With CCSD(T)//PBE0-D3(BJ), we obtain for the gas-phase reaction CoCp(CO)(PH3) → CoCp(CO) + PH3 (remark: a large T1 diagnostic) a bond dissociation energy at 298 K (as an enthalpy) of 134.6 kJ mol⁻¹. With transition-state theory on PBEsol with r²SCAN+rVV10's prefactor, we obtain for a single molybdenum atom on the (100) face of platinum (remark: the same calculation in r2SCAN+rVV10 missed its lab check on barriers; the adatom is metastable, as it's lower once it enters or rearranges the surface; the prefactor is assumed, and may be tenfold off) a site-exchange rate per path with a top-layer atom, 25 °C of 1.2e+11 s⁻¹ and a site-exchange rate per path with a top-layer atom, 100 °C of 2.5e+11 s⁻¹. Calculations on O2(ads) → 2 O(ads) on Ir(111) covered with 2.9 PF3 nm⁻² (1.03 nm² cell) with RPBE//rev-vdW-DF2 (remark: not checked against measurements) yield a Δ_rE for separately adsorbed species of -2.02 eV. Calculations on interstitial S in zinc-blende SiGe (F-43m) (an ordered alloy, in the lowest form on its migration path) with PBEsol (remark: a rival form or path lies close; not checked against measurements) yield an Ω_rel at q = 0 of 19.6 Å³. Calculations on the reaction C4H9S* → C4H8 + S* + H* at a full inhibitor layer of butanethiol (bound by BuSH + OH* → C4H9S* + H2O; 3.1 per nm²) on amorphous Ta2O5 film surface with an areal OH density of 4.7/nm² (1.27 nm² cell) with ωB97M-V//r²SCAN+rVV10 (remark: r2SCAN+rVV10 missed its lab check on layers' densities and losses; one patch of a glass that a learned potential made; the slab has a lower form) yield a reaction barrier of 2.25 eV, an energy of reaction to the adsorbed products of 1.44 eV, an E_rxn, separated final state of 1.97 eV and a by-product desorption energy of 0.54 eV. With rev-vdW-DF2//r²SCAN+rVV10, we obtain for the etch step *TiF + *F → TiF2(g) (the Ti is an adatom, and takes F from the terrace) on Ti(0001) + 7.6 F nm⁻² (terrace) (1.19 nm² cell) (remark: not checked against measurements; its electronic state is in doubt; r2SCAN+rVV10's magnetism here may be an artefact; the initial surface has a lower form; the open-shell product is less sure) an energy of reaction with the products at infinite separation of 4.29 eV. With PBE0-D3(BJ)//ωB97X-D3(BJ), we obtain for the gas-phase dissociative ionization e⁻ + SnCl3(acac) → SnCl3⁺ + acac + 2 e⁻ (acac: acetylacetonato) (remark: not checked against measurements) an E_th (thermochemical, 0 K) of 11.66 eV. Calculations on the reaction O-H* + Hf(OiPr)4 → O-Hf(OiPr)3* + iPrOH (Hf(OiPr)4 = tetraisopropoxohafnium) at a full inhibitor layer of (dimethylamino)trimethylsilane (bound by SiMe3(NMe2) + H* → SiC3H9* + C2H7N; 2.8 per nm²), less one molecule per cell, on amorphous SiO2 film surface with an areal OH density of 4.1/nm² (1.45 nm² cell) with HSE06-D3(BJ)//r²SCAN+rVV10 (remark: not checked against measurements; crowded by its periodic images; from a constrained structure, not a true saddle; one patch of a glass that a learned potential made; the slab has a lower form) yield an E_a from the adsorbed state of 0.29 eV. With rev-vdW-DF2, we obtain for the elementary step Rh(PF3)3* → Rh(PF3)2* + PF3* on RhAl(110) with mixed Al/Rh termination (remark: this method missed its lab check) a forward barrier E_a,fwd, referenced to the adsorbed reactant of 0.57 eV. Calculations on (cyclopentadienyl)tris(dimethylamido)hafnium adsorbed on amorphous Si2N2O substrate exposing 1.7 NH2, 3.4 OH and 3.4 NH sites per square nanometer (1.18 nm² cell) with rev-vdW-DF2//r²SCAN+rVV10 (remark: not checked against measurements; one patch of a glass that a learned potential made; the slab has a lower form) yield a molecular E_ads, negative for exothermic adsorption of -0.87 eV. With PBEsol, we obtain for Ru-site Cl at the commensurate RuAl(110)/3C-SiC(111) heterointerface, Si-terminated on the SiC side (areal solute density 1/1.64 nm⁻², commensurate 13:20 surface cells, θ = 16.1°, ε(SiC) = 0.8%, -1.3%) (remark: not checked against measurements; an idealized interface, with no sites tried inside the SiC) a solute binding energy at the most stable site relative to a substitutional site in bulk RuAl, negative if bound of -1.67 eV. Calculations on Sb_2 on single-layer MoS2 (lowest form found, unreacted with the surface) with HSE06+D3(BJ)//r²SCAN+rVV10 (remark: the same calculation in r2SCAN+rVV10 missed its lab check) yield a −E_form per atom of the adsorbed cluster, relative to isolated adatoms (positive = stable) of 1.26 eV, a detachment energy of one atom to an isolated adatom of 2.53 eV and an energy released per atom on forming the adsorbed cluster from free gas-phase atoms (positive if exothermic) of 1.75 eV. With transition-state theory on optB88-vdW//r²SCAN+rVV10, we obtain for the reaction HfCp(NMe2)3 → Hf(C5H5)(NMe2)2* + NMe2* (HfCp(NMe2)3 = (cyclopentadienyl)tris(dimethylamido)hafnium) at a full inhibitor layer of ethanethiol (bound by EtSH → C2H5S* + ½ H2; 6.3 per nm²) on pristine Ru(0001) (1.57 nm² cell, gas at 10 Pa) (remark: not checked against measurements; from a constrained structure, not a true saddle; the final products' energy is unknown; with estimated vibrations) a log10 of the net turnover frequency in s⁻¹ at 150 °C, neglecting competing reactions of -66.5, a log10 of the net turnover frequency in s⁻¹ at 250 °C, neglecting competing reactions of -55.1 and a log10 of the net turnover frequency in s⁻¹ at 350 °C, neglecting competing reactions of -47.4. With optB86b-vdW, we obtain for a 3-layer stack of MoSi2N4 in AbBcBbA CaAbAaC AbBcBbA stacking (sites lettered from the bottom, anions in capitals) (remark: not checked against measurements) a valence band maximum with respect to the top-surface vacuum level of -5.370 eV and a CBM energy referenced to the top-surface vacuum level of -3.790 eV. Calculations on the gas-phase dissociative electron attachment e⁻ + GaMe2(CH2Ph) → GaMe2 + CH2Ph⁻ with r²SCAN-D4//ωB97X-D3(BJ) (remark: not checked against measurements) yield an E_th (thermochemical, 0 K) of 1.70 eV. With RPBE, we obtain for the hcp Ti(0001) / C11b MoSi2(110) junction (listed from the bottom up, matched at 7:3 surface cells, strained by up to 0.5%, each crystal's close-packed rows turned from the last one's by 19°) (remark: the same calculation in r2SCAN missed its lab check; an idealized interface) a work of adhesion between lower Ti and upper MoSi2 of 3.56 J m-2. With HSE06, we obtain for a Si dangling bond (two Si and one O back bonds) near the interface of Al-doped HfO2/SiO2/Si(001) (0.5 Å into the Si from interface 4, the lower (001) face of Si against SiO2) (remark: one site in one model; this method failed its lab check) an optical (vertical) transition level ε_opt(+1→0) above the valence band edge of Si of 0.76 eV, a relaxation energy after the vertical transition from charge +1 to 0 of 0.49 eV and a mass-weighted structural difference between the equilibrium geometries in charge states +1 and 0 of 3.3 amu^½ Å. With a collision-limit estimate on ωB97M(2)//PBE0-D3(BJ), we obtain for the gas-phase reaction CH2Cl2 → CH2Cl + Cl (remark: not checked against measurements) a log10 of an upper bound on the high-pressure rate constant in s⁻¹ at 200 °C of -19.1, a log10 of an upper bound on the high-pressure rate constant in s⁻¹ at 300 °C of -12.7 and a log10 of an upper bound on the high-pressure rate constant in s⁻¹ at 400 °C of -8.3. With r²SCAN+rVV10, we obtain for Hf(NO3)4 adsorbed on a full inhibitor layer of acetylacetone (enol) (bound by Hacac → C5H7O2* + ½ H2; 2.7 per nm²) on pristine W(110) (1.48 nm² cell) a nearest-neighbor distance from the molecule's O to inhibitor H of 2.37 Å, a Δz of the precursor's Hf from the undisturbed layer's top heavy atom, positive above it of 3.2 Å and a net Bader charge on the adsorbed molecule of -0.40 e. Calculations on Zr on Ba's site in tetragonal BaTiO3 (P4mm) (in the growth that favours it most, with chemical potentials relative to the elements of -2.26 eV for Zr and -2.25 eV for Ba) with r²SCAN with HSE06 band edges + a hydrogenic model with r²SCAN's band mass (remark: the perfect host is probably unstable at 0 K; not checked against measurements) yield an E_f(q = +1, E_F = E_VBM) of -1.67 eV and an E_f(q = 0, E_F = E_VBM) of 1.63 eV. With r²SCAN-D4//ωB97X-D3(BJ), we obtain for the gas-phase ion-pair dissociation e⁻ + GaHBr2 → GaHBr⁺ + Br⁻ + e⁻ (remark: not checked against measurements) an E_th (thermochemical, 0 K) of 7.91 eV. Calculations on an O vacancy in a stack of monoclinic HfO2(010) between Mo(110) electrodes with 5.6 more O per nm² (7.3 Å from the electrode's outer plane at interface 2, in the monoclinic HfO2, at a site bonded to 3 Hf, 9.4×10¹³ per cm²) with LAK (remark: one site in one model; another charge is nearly as low) yield a charge state q(E_F = E_F,electrode) of 0.00 e and an electrons donated by the defect to the electrode (Bader) of 0.01. With ωB97M-V//ωB97X-D3(BJ), we obtain for the electron-attachment-induced fragmentation of vapor-phase SnCl2Br into SnCl2⁻ and neutral Br (remark: not checked against measurements) an E_th (thermochemical, 0 K) of -0.33 eV. With HSE06, we obtain for a Cu dopant on a Si site in Ge1 Si3 (P-4m2) (an ordered alloy, on the 2g site with 2 Si + 2 Ge neighbours at a mean 2.38 Å) (remark: a charge may not be stable; a further charge may be stable; this method missed its lab check) a lowest value of q among the stable charge states of -2 e.